First-principles data

4-atom Co cluster on bare CoSi2(111), ending in a Si-Co-Si trilayer, lowest-lying isomer found, unreacted with the support by r2SCAN+rVV10 (remark: this method missed its lab check; the flat form isn't level; the reference is hcp Co, though this method puts fcc lower) → energy per atom relative to the bulk metal -0.11 eV
Ti_2 on hydroxylated monoclinic HfO2(-111) (2.3 terminal, 2.3 bridging OH per nm²), lowest-energy motif found, surface reactions not excluded by PBEsol (remark: the same calculation in r2SCAN+rVV10 missed its lab check; it reacts with the surface, and a lower structure may well be missing) → energy per atom relative to the bulk metal 1.87 eV, per-atom atomization energy of the supported cluster, to free atoms and the bare surface 3.95 eV
Re_5 cluster supported on a MoS2 monolayer, lowest-lying isomer found, unreacted with the support by PBEsol (remark: the same calculation in r2SCAN+rVV10 missed its lab check; the program warned about an electronic state) → energy per atom relative to the bulk metal 3.27 eV, per-atom atomization energy of the supported cluster, to free atoms and the bare surface 5.52 eV
Pd_6 on clean NiAl(110), lowest-lying isomer found, unreacted with the support by r2SCAN+rVV10 (remark: this method missed its lab check; a larger cell may hold a lower, longer shape; this method wrongly makes the bulk metal magnetic) → energy per atom relative to the bulk metal 0.02 eV
6-atom Zn nanocluster on a single-layer 1T-SnS2 nanosheet, lowest-lying isomer found, unreacted with the support by r2SCAN+rVV10 (remark: this method missed its lab check; the flat form isn't level) → energy per atom relative to the bulk metal 0.75 eV, per-atom atomization energy of the supported cluster, to free atoms and the bare surface 0.93 eV, reaction energy for dissociation into adsorbed fragments of 4 and 2 atoms 0.48 eV, reaction energy for dissociation into adsorbed fragments of 3 and 3 atoms 0.61 eV
Nb_5 on clean GaN(10-10), lowest-lying isomer found, unreacted with the support by r2SCAN+rVV10 (remark: this method missed its lab check; a larger cell may hold a lower, longer shape) → energy per atom relative to the bulk metal 1.45 eV, per-atom atomization energy of the supported cluster, to free atoms and the bare surface 5.31 eV
supported Co cluster (6 atoms) on clean TiO2(110) in the rutile structure, lowest-lying isomer found, unreacted with the support by r2SCAN+rVV10 (remark: this method missed its lab check; depends on the slab's thickness; the reference is hcp Co, though this method puts fcc lower) → energy per atom relative to the bulk metal 1.54 eV
Nb_6 on Si(111) terminated with 1 ML CH3, counted as one CH3 per top Si atom, lowest-lying isomer found, unreacted with the support by r2SCAN+rVV10 (remark: this method missed its lab check; may include a change of the surface itself; rests on an intact structure that is metastable against reacting with the surface) → energy per atom relative to the bulk metal 2.90 eV, per-atom atomization energy of the supported cluster, to free atoms and the bare surface 3.86 eV, reaction energy for dissociation into adsorbed fragments of 4 and 2 atoms 5.96 eV, reaction energy for dissociation into adsorbed fragments of 3 and 3 atoms 6.50 eV
2-atom Pd nanocluster on a single-layer 1T-HfS2 nanosheet, lowest-lying isomer found, unreacted with the support by r2SCAN+rVV10 (remark: this method missed its lab check; rests on an intact structure that is metastable against reacting with the surface; this method wrongly makes the bulk metal magnetic) → energy per atom relative to the bulk metal 1.05 eV
Zn_3 cluster on the bare TiSi2(001) surface of the C54 phase, lowest-energy motif found, surface reactions not excluded by RPBE (remark: the same calculation in r2SCAN+rVV10 missed its lab check; it reacts with the surface, and a lower structure may well be missing; the thin slab distorts; the surface is metastable, as it has a lower form) → energy per atom relative to the bulk metal 0.16 eV, per-atom atomization energy of the supported cluster, to free atoms and the bare surface 0.58 eV